Simulation summary

Q: What does r²SCAN give for TlIr2O4 (Pmmn, No. 59) (spin polarization neglected)?
A: The density ρ is 9.93 g/cm³, the cohesive energy per atom is 4.69 eV/atom and the density of states at the Fermi level is 0.529 per eV per atom.

Q: What does r²SCAN give for Ca3Ga (Cmcm, No. 63)?
A: The density ρ is 2.34 g/cm³, the ΔE vs. competing phases is 27 meV/atom, the cohesive energy per atom is 2.58 eV/atom and the density of states at the Fermi level is 0.50 per eV per atom.